PET-OMat-S+D3(BJ) (machine-learned potential) run on 4H-ZnS in P63mc, -1.6% biaxial strain in the (0001) plane finished: strain-induced change in total energy = 4.940 meV atom⁻¹, ⟨σ_∥⟩ (tension positive) = -2.620 GPa
DFT (PBEsol) run on PbSnTe2 in P4/mmm, +0.8% uniaxial strain along [001] finished: strain-induced change in total energy = 0.797 meV atom⁻¹, σ (uniaxial, tension positive) = 0.985 GPa